compound & system & theory & remark & result \\
\hline
a-InGaZnO$_4$ cooled at a rate of 270 × 10¹² K/s & O atom (bonded to 1 Ga and 2 Zn; 3.19 Å from the defect) at an O vacancy (charge 0; the missing O was bonded to 2 In and 2 Zn; nearest metals In at 1.4 Å, Zn at 2.0 Å, Zn at 2.0 Å, Zn at 3.3 Å and Ga at 3.3 Å) & r2SCAN & such values missed their lab check; a learned potential made the glass; the structure isn't a minimum in HSE06; includes a lasting rearrangement of the glass & quadrupole coupling C_Q of ¹⁷O 5.66 MHz; field-gradient asymmetry η 0.12 \\
reaction of CH$_3$C(O)OOH with Si(OH)(AsH$_2$)(SiH$_3$)$_2$ in water to give CH$_3$COOH and Si(OH)(AsH$_2$)(SiH$_3$)(OSiH$_3$) & undissociated molecules at 1 mol/L in pure water, no explicit solvent & ωB97M-V/SMD//B3LYP-D4 & checked against only a few measurements & Gibbs energy of reaction at 25 °C -526.2 kJ/mol; electronic energy of reaction -534.9 kJ/mol \\
dissociation of adsorbed SiF$_4$ into adsorbed SiF$_3$ and F on Mo(110) & - & r2SCAN+rVV10//rev-vdW-DF2 & the same calculation in rev-vdW-DF2 missed its lab check; the saddle is mainly another motion than the bond's breaking & activation barrier from the adsorbed reactant 0.08 eV; energy of the transition state relative to the gas-phase reactant -0.24 eV \\
amorphous oxide with a metal composition of In:Ga:Zn = 5:1:3 & Zn atom (bonded to 4 O at 1.91 to 2.08 Å), defect-free, quenched sample 1 & r2SCAN & such values missed their lab check; a learned potential made the glass & quadrupole coupling C_Q of ⁶⁷Zn 11.3 MHz; field-gradient asymmetry η 0.85 \\